Calculated properties

r2SCAN predicts that rhombohedral Ga4NPAs2 [R3m, no. 160] has an electronic DOS in a window of about ±0.2 eV centered on the Fermi energy of 0.054 states/eV per atom.

PBE+D3 predicts that AuAlI4 [R-3m] has an electronic DOS in a window of about ±0.2 eV centered on the Fermi energy of 0.977 states/eV per atom.

PBEsol predicts that tetragonal RbCuScN2 [P-4m2, no. 115] (uniaxially strained by +3% along [100], zero transverse strain) has an electronic DOS in a window of about ±0.2 eV centered on the Fermi energy of 0.667 states/eV per atom, a maximum site-projected spin moment of 0.000 μB, a total energy per atom referenced to zero strain of 5.405 meV per atom and a uniaxial stress (+ tensile, − compressive) of 3.248 GPa.

r2SCAN predicts that rhombohedral InBAsBi [R3m, no. 160] (in the unit cell of InBAsSb) (remark: doubtful) has an electronic DOS in a window of about ±0.2 eV centered on the Fermi energy of 0.028 states/eV per atom.

LAK predicts that PtTl4 [Im-3m] has an electronic DOS in a window of about ±0.2 eV centered on the Fermi energy of 0.613 states/eV per atom.

r2SCAN+rVV10 gives rhombohedral Hf2Zr2CN3 [R3m, no. 160] (+3% axial strain in the [0001] direction) an electronic DOS in a window of about ±0.2 eV centered on the Fermi energy of 0.261 states/eV per atom.

PBE predicts that an atomically thin sheet of titanium ditelluride has an electronic DOS in a window of about ±0.2 eV centered on the Fermi energy of 0.478 states/eV per atom and a mean in-plane stiffness (2D Young's modulus) of 40.68 N/m.

LAK gives rhombohedral VTaCSi [R3m, no. 160] (-1% axial strain in the [0001] direction) an electronic DOS in a window of about ±0.2 eV centered on the Fermi energy of 0.852 states/eV per atom and an average v_F of 3.693 10⁵ m/s.

PBEsol gives δ-niobium mononitride an electronic DOS in a window of about ±0.2 eV centered on the Fermi energy of 0.481 states/eV per atom.

PBE gives trigonal Ta2Si3C5 [P3m1, no. 156] (-0.75% axial strain in the [0001] direction) an electronic DOS in a window of about ±0.2 eV centered on the Fermi energy of 0.205 states/eV per atom, a total energy per atom referenced to zero strain of 0.768 meV per atom and a uniaxial stress (+ tensile, − compressive) of -2.723 GPa.

PBE predicts that trigonal NbCrCN [P3m1, no. 156] (in the unit cell of NbWCN) (remark: doubtful) has an electronic DOS in a window of about ±0.2 eV centered on the Fermi energy of 0.235 states/eV per atom and an average v_F of 2.271 10⁵ m/s.

PBEsol predicts that tetragonal Co2CuAl2 [I4/mmm, no. 139] (remark: doubtful) has an electronic DOS in a window of about ±0.2 eV centered on the Fermi energy of 0.776 states/eV per atom.

SCAN gives BC8 tin (remark: doubtful) an electronic DOS in a window of about ±0.2 eV centered on the Fermi energy of 0.324 states/eV per atom.

PBE gives orthorhombic Sr2GaMnO5F [Pmmm, no. 47] (+1.5% [100]/[001] shear strain) (remark: not the ground state; doubtful) an electronic DOS in a window of about ±0.2 eV centered on the Fermi energy of 0.096 states/eV per atom and a spin polarisation near the Fermi level of 71.83 %.

PBE predicts that trigonal Ta2Nb4C3 [P-3m1, no. 164] (-1.5% axial strain in the [1-100] direction) (remark: doubtful) has an electronic DOS in a window of about ±0.2 eV centered on the Fermi energy of 0.331 states/eV per atom.

PBEsol predicts that cubic Ba2CrReO6 [Fm-3m, no. 225] (remark: doubtful) has an electronic DOS in a window of about ±0.2 eV centered on the Fermi energy of 0.264 states/eV per atom, a spin polarisation near the Fermi level of -99.88 % and a maximum site-projected spin moment of 2.236 μB.

PBE+D3(BJ) gives MoReTe4 [Cm] (-0.5% uniaxial strain along [010]) an electronic DOS in a window of about ±0.2 eV centered on the Fermi energy of 0.420 states/eV per atom, a total energy per atom referenced to zero strain of 0.129 meV per atom and a uniaxial stress (+ tensile, − compressive) of -0.520 GPa.

PBEsol predicts that A15 V3Ga [Pm-3n] (spins ferromagnetic) has an electronic DOS in a window of about ±0.2 eV centered on the Fermi energy of 1.855 states/eV per atom, a maximum site-projected spin moment of 0.000 μB and a spin polarisation near the Fermi level of -3.93 %.

PBEsol predicts that Fe4STe3 [Pmm2] (+2% biaxial strain in the (100) plane, other dimensions held) (remark: doubtful) has an electronic DOS in a window of about ±0.2 eV centered on the Fermi energy of 0.774 states/eV per atom, a spin polarisation near the Fermi level of -13.80 %, a maximum site-projected spin moment of 2.004 μB, a total energy per atom referenced to zero strain of 2.249 meV per atom and a ⟨σ_∥⟩ (tension positive) of 1.000 GPa.

r2SCAN gives NbWS2Te2 [P-6m2] an electronic DOS in a window of about ±0.2 eV centered on the Fermi energy of 0.666 states/eV per atom.

vdW-DF-C09 predicts that CoCu [P2/m] has an electronic DOS in a window of about ±0.2 eV centered on the Fermi energy of 0.899 states/eV per atom, a spin polarisation near the Fermi level of -60.39 % and a maximum site-projected spin moment of 1.476 μB.

PBE predicts that TaMoS4 [P-6m2] (+3% biaxial strain in the (0001) plane, other dimensions held) has an electronic DOS in a window of about ±0.2 eV centered on the Fermi energy of 0.410 states/eV per atom.

r2SCAN predicts that monoclinic ordered Hf0.25Ti0.75N [C2/m, no. 12] (biaxial ε_∥ = +3%, (001) plane) has an electronic DOS in a window of about ±0.2 eV centered on the Fermi energy of 0.453 states/eV per atom, a total energy per atom referenced to zero strain of 30.48 meV per atom and a ⟨σ_∥⟩ (tension positive) of 15.51 GPa.

r2SCAN predicts that orthorhombic ordered W0.5Mo0.5N [Imm2, no. 44] (+1.6% (010) biaxial strain, out-of-plane dimension fixed) has an electronic DOS in a window of about ±0.2 eV centered on the Fermi energy of 0.408 states/eV per atom, a total energy per atom referenced to zero strain of 10.92 meV per atom and a ⟨σ_∥⟩ (tension positive) of 10.82 GPa.

r2SCAN predicts that Ba3Ca [Fm-3m] has an electronic DOS in a window of about ±0.2 eV centered on the Fermi energy of 1.618 states/eV per atom and a relative energy vs. the P63/mmc polymorph of -11.41 meV per atom.

LDA gives tetragonal ZrTiNbN3 [I4mm, no. 107] (biaxial ε_∥ = +1%, (001) plane) an electronic DOS in a window of about ±0.2 eV centered on the Fermi energy of 0.446 states/eV per atom.

PBE predicts that rhombohedral AlV3O6 [R3, no. 146] has an electronic DOS in a window of about ±0.2 eV centered on the Fermi energy of 0.697 states/eV per atom, a spin polarisation near the Fermi level of 99.72 % and a maximum site-projected spin moment of 1.871 μB.

vdW-DF-cx gives tetragonal SrPbRu2O6 [I-42m, no. 121] an electronic DOS in a window of about ±0.2 eV centered on the Fermi energy of 0.611 states/eV per atom, a spin polarisation near the Fermi level of -24.79 % and a maximum site-projected spin moment of 1.003 μB.

TPSS predicts that hexagonal Pt6GeSi2 [P-6, no. 174] (P = 9 GPa) has an electronic DOS in a window of about ±0.2 eV centered on the Fermi energy of 0.211 states/eV per atom.

PBEsol gives Ti2ReRu [Fm-3m] an electronic DOS in a window of about ±0.2 eV centered on the Fermi energy of 0.745 states/eV per atom and an average v_F of 4.543 10⁵ m/s.

rVV10 predicts that monoclinic copper thiophosphate [Pm, no. 6] has an electronic DOS in a window of about ±0.2 eV centered on the Fermi energy of 0.401 states/eV per atom.

PBEsol gives hexagonal ordered Zr0.5Ti0.5N [P-6m2, no. 187] (biaxial ε_∥ = +1.5%, (0001) plane) an electronic DOS in a window of about ±0.2 eV centered on the Fermi energy of 0.262 states/eV per atom, a total energy per atom referenced to zero strain of 8.539 meV per atom and a ⟨σ_∥⟩ (tension positive) of 8.937 GPa.